First-principles data

Cs2MgPb (space group Cmcm), neutral Cs vacancy, 32-atom cell by r2SCAN+rVV10 -> net spin magnetic moment per cell 1 Bohr magnetons, highest spin magnetic moment among all atomic sites 0.075 Bohr magnetons
monoclinic Ba2 Cu2 S5 U1 (space group C2/m, No. 12) by hybrid DFT (HSE06) -> calculated electronic gap between occupied and empty levels 1.441 eV, highest spin magnetic moment among all atomic sites 1.875 Bohr magnetons
CoAsO4 (space group C2/m) by rVV10 -> softest optical mode frequency at q = 0 (negative if unstable) 214.4 cm^-1
trigonal Ca1 Cu2 Ga2 Sc1 (space group P-3m1, No. 164) by r2SCAN+SOC -> electronic density of states near the Fermi level (within about 0.4 eV) 0.460 states/eV per atom
trigonal Cu2 La1 Sb2 Sr1(11-20) slab (space group P-3m1, No. 164), film thickness 6.6 Å by DFT (r2SCAN) -> electronic density of states near the Fermi level (within about 0.2 eV) 0.453 states/eV per atom
Ir3Pt (space group P4/mmm) by HSE12 -> electronic density of states near the Fermi level (within about 0.4 eV) 0.731 states/eV per atom
tetragonal Ag1 Al3(100) slab (space group P4/nmm, No. 129), film thickness 10.1 Å by DFT (r2SCAN) -> mean nearest-neighbour (NN) spacing 2.759 angstrom, separation of the film's two opposite outermost atomic planes 8.573 angstrom, minimum interatomic distance 2.723 angstrom
Sr2In3Bi2 (space group C2/m) by DFT (LDA) -> formation energy per atom -0.51 eV per atom
SmRh2B2C (space group I4/mmm), (100) surface, 3.8 Å film by PBEsol+U -> electronic density of states near the Fermi level (within about 0.2 eV) 0.649 states/eV per atom, spin polarisation near the Fermi level 7.41 %, highest spin magnetic moment among all atomic sites 5.655 Bohr magnetons
Zr4Co7Ge6 (space group Im-3m), Ag substituting for Zr, 1 in 8 by hybrid DFT (HSE06) -> ΔE_sub 2.72 eV
trigonal Al2 Au2 Ba1 Mg1(11-20) slab (space group P-3m1, No. 164), film thickness 6.7 Å by DFT (r2SCAN) -> surface energy 0.92 J m⁻²
MgCu2SiS4 (space group Pmn21), Cr substituting for Si, 1 in 4 by MACE-MPA-0 (machine-learned potential) -> ΔE_sub 0.76 eV